1. silicon, substitutional Zn neighboring an interstitial Cr atom (Zn_Si–Cr_i), net spin 3 μB at charge +1 and 4 μB at charge 0: DFT-HSE06 mass-weighted displacement ΔQ between the charge states (+1/0) 1.36 amu^½ Å, largest displacement of an atom between the charge states (+1/0) 0.09 Å
2. gallium(III) nitride, substitutional F impurity at the N site neighboring a substitutional Sc impurity at the Ga site (FN–ScGa), net spin 1 μB at charge +1 and 0 μB at charge 0: DFT-r2SCAN (remark: one charge is never the lowest (negative U); it has rearranged away from the named sites) mass-weighted displacement ΔQ between the charge states (+1/0) 4.61 amu^½ Å, largest displacement of an atom between the charge states (+1/0) 0.57 Å
3. diamond-cubic Ge (space group Fd-3m), Bi on Ge's site next to C on Ge's site, net spin 0 μB at charge +1 and 1 μB at charge 0: DD-r²SCAN mass-weighted displacement ΔQ between the charge states (+1/0) 3.04 amu^½ Å, largest displacement of an atom between the charge states (+1/0) 0.31 Å
4. cubic yttrium(III) oxide, substitutional Ni impurity at the Y site (NiY), on the Y site with 6 O neighbours at a mean 2.28 Å, net spin 2 μB at charge -1 and 1 μB at charge -2, in a metastable form at charge -1: DFT-r2SCAN mass-weighted displacement ΔQ between the charge states (-1/-2) 8.14 amu^½ Å, largest displacement of an atom between the charge states (-1/-2) 0.99 Å
5. interstitial H near the interface of Hf0.5Zr0.5O2/SiO2 on Si(001), 0.7 Å into the amorphous SiO2 from interface 1, the upper (001) face of Si against SiO2, bonded to 2 Si at charge +1, bonded to 1 Si at charge -1: DFT-HSE06 (remark: one site in one model; not converged with the cell's size; its depth differs with its charge; this method missed its lab check; includes rebonding) mass-weighted displacement ΔQ between the charge states (+1/-1) 16.7 amu^½ Å
6. zinc-blende ZnSe (space group F-43m), Cr on Zn's site, net spin 4 μB at charge 0 and 5 μB at charge -1: DD-r²SCAN mass-weighted displacement ΔQ between the charge states (0/-1) 2.75 amu^½ Å, largest displacement of an atom between the charge states (0/-1) 0.10 Å
7. H interstitial near the Si(001) interface with Si2N2O, 8.4 Å into the Si from interface 1, bonded to 2 Si at charge +1, bonded to 1 Si at charge -1: DFT-HSE06 (remark: one site in one model; this method missed its lab check; includes rebonding) mass-weighted displacement ΔQ between the charge states (+1/-1) 4.7 amu^½ Å
8. magnesia, substitutional Cu impurity at the Mg site (CuMg), net spin 1 μB at charge 0 and 0 μB at charge -1: DD-r²SCAN mass-weighted displacement ΔQ between the charge states (0/-1) 1.45 amu^½ Å, largest displacement of an atom between the charge states (0/-1) 0.19 Å
9. substitutional Zn on an Hf site near the amorphous HfO2/amorphous InGa3Zn2O8 interface, 5.6 Å into the amorphous HfO2 from interface 2, at a site bonded to 7 O: DFT-HSE06 (remark: one site in one model; a metastable level; involves a charge at which the stack's own anions bond to each other; not converged with the cell's size; this method missed its lab check; includes rebonding) mass-weighted displacement ΔQ between the charge states (+2/+1) 7.2 amu^½ Å
10. cubic diamond (carbon), S-vacancy complex (SC–VC), net spin 1 μB at charge -1 and 0 μB at charge -2: HISS mass-weighted displacement ΔQ between the charge states (-1/-2) 0.72 amu^½ Å, largest displacement of an atom between the charge states (-1/-2) 0.09 Å
11. beta-silicon nitride, substitutional O impurity at the N site neighboring a N monovacancy (ON–VN), on the N site with 3 Si neighbours at a mean 1.73 Å and the N site with 3 Si neighbours at a mean 1.74 Å, net spin 0 μB at charge -2 and 1 μB at charge -3: DD-r²SCAN mass-weighted displacement ΔQ between the charge states (-2/-3) 2.01 amu^½ Å, largest displacement of an atom between the charge states (-2/-3) 0.20 Å
12. HfZrO4 (space group Pc), Al on Zr's site, net spin 2 μB at charge +1 and 1 μB at charge 0: DFT-HSE06 (remark: the same atoms are lower as another defect) mass-weighted displacement ΔQ between the charge states (+1/0) 3.16 amu^½ Å, largest displacement of an atom between the charge states (+1/0) 0.17 Å
13. gallium(III) phosphide, substitutional Cu impurity at the Ga site (CuGa), net spin 2 μB at charge 0 and 1 μB at charge -1: DFT-HSE06 mass-weighted displacement ΔQ between the charge states (0/-1) 1.60 amu^½ Å, largest displacement of an atom between the charge states (0/-1) 0.07 Å
14. interstitial O near the interface of amorphous Al2O3 on bixbyite In2O3(001), 0.0 Å into the amorphous Al2O3 from interface 2, bonded to 1 Al + 1 In + 1 O at charge +2, bonded to 4 In at charge -2: DFT-HSE06 (remark: one site in one model; one charge is only metastable; the defect moves or rebonds away from this site; its depth differs with its charge; this method missed its lab check; includes rebonding) mass-weighted displacement ΔQ between the charge states (0/-2) 20.0 amu^½ Å
15. N dangling bond (backed by two Si and one Ga) near the interface of Si3N4 on the polar faces of Al0.25Ga0.75N, 1.3 Å into the amorphous Si3N4 from interface 1, the metal face, (0001), of Al0.25Ga0.75N against Si3N4: DFT-HSE06 (remark: one site in one model; the carrier is trapped on other atoms nearby; involves a charge at which the stack's own anions bond to each other; this method missed its lab check; includes rebonding) mass-weighted displacement ΔQ between the charge states (+1/0) 4.5 amu^½ Å
16. hexagonal lanthanum(III) oxide, substitutional N impurity at the O site (NO), net spin 2 μB at charge +3 and 1 μB at charge +2: DFT-r2SCAN (remark: one charge is never the lowest (negative U)) mass-weighted displacement ΔQ between the charge states (+3/+2) 4.13 amu^½ Å, largest displacement of an atom between the charge states (+3/+2) 0.40 Å
17. rutile titania (space group P42/mnm, tetragonal), substitutional Re impurity at the Ti site (ReTi), net spin 1 μB at charge +2 and 2 μB at charge +1, in a metastable form at charge +1: DFT-r2SCAN (remark: depends on the cell's size) mass-weighted displacement ΔQ between the charge states (+2/+1) 1.43 amu^½ Å, largest displacement of an atom between the charge states (+2/+1) 0.07 Å
18. wurtzite AlN (space group P63mc), Sc on Al's site next to a vacancy of Al, net spin 1 μB at charge -2 and 0 μB at charge -3, in a metastable form at charge -2: DD-r²SCAN mass-weighted displacement ΔQ between the charge states (-2/-3) 1.61 amu^½ Å, largest displacement of an atom between the charge states (-2/-3) 0.20 Å
19. rutile stannic oxide, substitutional Bi impurity at the Sn site (BiSn), net spin 1 μB at charge 0 and 0 μB at charge -1: DFT-r2SCAN mass-weighted displacement ΔQ between the charge states (0/-1) 1.19 amu^½ Å, largest displacement of an atom between the charge states (0/-1) 0.08 Å
20. N vacancy close to the Si(111)/Si3N4 interface, 2.4 Å into the amorphous Si3N4 from interface 1, at a site bonded to 3 Si: DFT-HSE06 (remark: one site in one model; one charge is only metastable; the defect moves or rebonds away from this site; this method missed its lab check; includes rebonding) mass-weighted displacement ΔQ between the charge states (+1/-1) 11.1 amu^½ Å
21. orthorhombic disilicon dinitride oxide (space group Cmc21, orthorhombic), substitutional Mn impurity at the Si site (MnSi), net spin 4 μB at charge -1 and 5 μB at charge -2: DFT-r2SCAN mass-weighted displacement ΔQ between the charge states (-1/-2) 2.08 amu^½ Å, largest displacement of an atom between the charge states (-1/-2) 0.24 Å
22. gallium(III) arsenide, substitutional Be impurity at the Ga site neighboring an As monovacancy (BeGa–VAs), net spin 0 μB at charge +2 and 1 μB at charge +1: DFT-HSE06 (remark: one charge is never the lowest (negative U)) mass-weighted displacement ΔQ between the charge states (+2/+1) 5.19 amu^½ Å, largest displacement of an atom between the charge states (+2/+1) 0.34 Å
23. bixbyite In2O3 (space group Ia-3), Rh on In's site, on the In site with 6 O neighbours at a mean 2.18 Å, net spin 1 μB at charge +1 and 0 μB at charge 0: DFT-r2SCAN mass-weighted displacement ΔQ between the charge states (+1/0) 1.23 amu^½ Å, largest displacement of an atom between the charge states (+1/0) 0.09 Å
24. near-interface interstitial H atom in the Al2O3-on-Al0.25Ga0.75N(0001) stack, 5.0 Å into the Al0.25Ga0.75N from interface 2, the N face, (000-1), of Al0.25Ga0.75N against Al2O3, bonded to 1 N at charge +1, bonded to 2 Al + 1 Ga at charge -1: DFT-HSE06 (remark: one site in one model; this method missed its lab check; includes rebonding) mass-weighted displacement ΔQ between the charge states (+1/-1) 8.7 amu^½ Å
25. 4H-SiC (space group P63mc), B on Si's site next to Mg on Si's site, on the quasi-cubic site of Si and the quasi-cubic site of Si, net spin 3 μB at charge 0 and 2 μB at charge -1, in a metastable form at charge -1: DFT-HSE06 (remark: the spin is unsure) mass-weighted displacement ΔQ between the charge states (0/-1) 0.74 amu^½ Å, largest displacement of an atom between the charge states (0/-1) 0.05 Å
26. monoclinic IGZO (space group P2/m, monoclinic), substitutional N impurity at the O site neighboring an interstitial H atom (N_O–H_i), with its cations ordered, on the O site with 2 Ga + 2 Zn neighbours at a mean 2.03 Å, net spin 1 μB at charge +1 and 0 μB at charge 0, in a metastable form at charge 0: DFT-HSE06 (remark: one charge is never the lowest (negative U); the pair isn't bound at some charges) mass-weighted displacement ΔQ between the charge states (+1/0) 4.82 amu^½ Å, largest displacement of an atom between the charge states (+1/0) 0.45 Å
27. ZrSiO4 (space group I41/amd), vacancy of Zr, net spin 1 μB at charge +1 and 0 μB at charge 0: HISS mass-weighted displacement ΔQ between the charge states (+1/0) 2.22 amu^½ Å, largest displacement of an atom between the charge states (+1/0) 0.19 Å
28. baddeleyite (zirconium oxide), substitutional C impurity at the O site (CO), on the O site with 3 Zr neighbours at a mean 2.09 Å, net spin 2 μB at charge +2 and 1 μB at charge +1, in a metastable form at charge +1: DFT-r2SCAN (remark: one charge is never the lowest (negative U); the spin is unsure) mass-weighted displacement ΔQ between the charge states (+2/+1) 2.07 amu^½ Å, largest displacement of an atom between the charge states (+2/+1) 0.14 Å
29. m-hafnium dioxide, substitutional Nb impurity at the Hf site neighboring a substitutional Si impurity at the Hf site (NbHf–SiHf), net spin 1 μB at charge -2 and 2 μB at charge -3: DFT-r2SCAN (remark: may be a broken-symmetry spin state; the pair isn't bound at some charges) mass-weighted displacement ΔQ between the charge states (-2/-3) 1.72 amu^½ Å, largest displacement of an atom between the charge states (-2/-3) 0.12 Å
30. O monovacancy near the interface of HfO2-capped, Ga-terminated GaAs(001), 0.4 Å into the amorphous HfO2 from interface 2, the lower cation-terminated (001) face of GaAs against HfO2, at a site bonded to 2 Ga + 1 Hf: DFT-HSE06 (remark: one site in one model; one charge is only metastable; this method missed its lab check; includes rebonding) mass-weighted displacement ΔQ between the charge states (0/-2) 17.8 amu^½ Å
31. CaF2 (space group Fm-3m), La on Ca's site, net spin 0 μB at charge +1 and 1 μB at charge 0: HISS mass-weighted displacement ΔQ between the charge states (+1/0) 2.70 amu^½ Å, largest displacement of an atom between the charge states (+1/0) 0.18 Å
32. O interstitial near the Si(110) interface with SiO2, 4.8 Å into the amorphous SiO2 from interface 1, bonded to 2 Si at charge 0, bonded to 2 Si at charge -2: DFT-HSE06 (remark: one site in one model; a metastable level; the defect moves or rebonds away from this site; its depth differs with its charge; this method missed its lab check; includes rebonding) mass-weighted displacement ΔQ between the charge states (0/-1) 21.1 amu^½ Å